## single gas-phase pair of neutral Cd and Sn atoms, lowest electronic state found, spin-unrestricted
scalar-relativistic ωB97M-V results
remark: unlike r2SCAN's
net number of unpaired electrons at 0.5 Å: 2

## single gas-phase pair of neutral He and Ta atoms, lowest electronic state found, spin-unrestricted
scalar-relativistic CCSD(T) results
remark: unlike r2SCAN's
net number of unpaired electrons at 0.4 Å: 3
net number of unpaired electrons at 0.7 Å: 1
net number of unpaired electrons at 0.8 Å: 1
net number of unpaired electrons at 1.6 Å: 3
net number of unpaired electrons at 1.8 Å: 3